Computed values

SrMgAsO4F [C2/c] | B1WC | computed band gap 5.9 eV
Pt$_2$Zn$_4$AlSi [P$\bar{6}$m2] | LDA (VWN) | computed band gap 0.0 eV
Li$_2$MgHgF$_6$ [R3], uniaxial [0001] strain of +1% | M06-2X | computed band gap 8.6 eV
chalcopyrite ZnSnAs$_2$ | PBEsol+U (remark: doubtful: the gap is so narrow that the bands may be crossed or inverted) | computed band gap 0.1 eV; vs experiment: band gap = 0.67 eV
Zr2WIn [P4/mmm] | hybrid DFT (HSE06) | computed band gap 0.0 eV
MgCdZn2S4 [P-42m], +2% biaxial strain in the (001) plane, other dimensions held | MS2 | computed band gap 2.3 eV
InAl$_3$P$_3$As [Pmm2] | HSEsol | computed band gap 2.0 eV
zinc-blende GaSb [F$\bar{4}$3m], (111)-plane biaxial strain: +2.4% | hybrid DFT (HSE06) | computed band gap 0.4 eV; vs experiment: unstrained GaSb (zincblende, F-43m): band gap = 0.67 eV (300 K)
BiSeCl [P2$_1$/m] | DD-r2SCANH | computed band gap 1.8 eV
Ag2CdSiSeTe3 [Cm], -1.2% biaxial strain in the (100) plane | hybrid DFT (HSE06) | computed band gap 1.2 eV
Pd$_2$CuSn$_4$ [R$\bar{3}$m] | BEEF-vdW | computed band gap 0.0 eV
HgTe [Pnma] | rVV10 | computed band gap 0.0 eV; vs experiment: HgTe (zincblende, F-43m): band gap = 0.0 eV (298 K, zero-gap, direct)